DFT results

We ran r2SCAN on AuScSnS$_{3}$ in Cmcm and found that its first-neighbor distance r(Au–S) is 2.34 angstrom, its first-neighbor distance r(Sc–S) is 2.60 angstrom and its first-neighbor distance r(Sn–S) is 2.67 angstrom.
We ran r2SCAN on Y$_{3}$Au$_{2}$Zn in P4/mmm and found that its first-neighbor distance r(Y–Au) is 3.07 angstrom and its first-neighbor distance r(Y–Zn) is 3.09 angstrom.
When CaCu$_{2}$S$_{2}$ in I4$_{1}$/amd is calculated with r2SCAN, the first-neighbor distance r(Cu–S) is 2.15 angstrom and the first-neighbor distance r(Ca–S) is 2.82 angstrom.
When Ba3CeHf2O9 in P-3m1 is calculated with r2SCAN, the first-neighbor distance r(Hf–O) is 2.07 angstrom, the first-neighbor distance r(Ce–O) is 2.23 angstrom and the first-neighbor distance r(Ba–O) is 3.00 angstrom.